Calculations on Y2HgS4 (yttrium mercury sulfide) (No. 227) (temperature: 300) with PET-OMAD, anharmonic (SCPH), static frequency at 300 K, on a structure that the potential relaxed and DFT didn't yield a static frequency of the lowest Γ-point optical phonon at room temperature from SCPH with a machine-learned potential of 53 cm⁻¹.

Calculations on KBiF6 (potassium bismuth fluoride) (No. 148) (temperature: 300) with PET-OMAD, anharmonic (SCPH), static frequency at 300 K (on a structure that the potential relaxed and DFT didn't) yield a static frequency of the lowest Γ-point optical phonon at room temperature from SCPH with a machine-learned potential of 50 cm⁻¹.

With PET-OMAD, anharmonic (SCPH), static frequency at 300 K (on a structure that the potential relaxed and DFT didn't), we obtain for NaBiCu2Cl6 (sodium bismuth copper chloride) (No. 148) (temperature: 300) a static frequency of the lowest Γ-point optical phonon at room temperature from SCPH with a machine-learned potential of 35 cm⁻¹.

Calculations on BiSrO2I (No. 63) (temperature: 300) with PET-MAD, anharmonic (SCPH), static frequency at 300 K, on a structure that the potential relaxed and DFT didn't yield a static frequency of the lowest Γ-point optical phonon at room temperature from SCPH with a machine-learned potential of 52 cm⁻¹.

Calculations on Cs2NaBi intermetallic (No. 216) (temperature: 300) with PET-OMAD, anharmonic (SCPH), static frequency at 300 K (on a structure that the potential relaxed and DFT didn't) yield a static frequency of the lowest Γ-point optical phonon at room temperature from SCPH with a machine-learned potential of 47 cm⁻¹.

With PET-MAD, anharmonic (SCPH), static frequency at 300 K, on a structure that the potential relaxed and DFT didn't, we obtain for BeZn2P2 (P42/nmc) (temperature: 300) a static frequency of the lowest Γ-point optical phonon at room temperature from SCPH with a machine-learned potential of -45 cm⁻¹.

Calculations on ScGa3O3N2 (P63/mmc) (temperature: 300) with PET-MAD, anharmonic (SCPH), static frequency at 300 K, on a structure that the potential relaxed and DFT didn't yield a static frequency of the lowest Γ-point optical phonon at room temperature from SCPH with a machine-learned potential of 53 cm⁻¹.

With PET-OMat, anharmonic (SCPH), static frequency at 300 K, on a structure that the potential relaxed and DFT didn't, we obtain for LaTh4Ni4 (Immm) (temperature: 300) a static frequency of the lowest Γ-point optical phonon at room temperature from SCPH with a machine-learned potential of 32 cm⁻¹.